Simulation summary

With PBEsol, we obtain for Fe3Co5 (space group I4/mmm) a magnetic moment of 1.92 μB per atom. Calculations on Mg2CoBr6 (space group P-31m) with BEEF-vdW yield a magnetic moment of 0.33 μB per atom.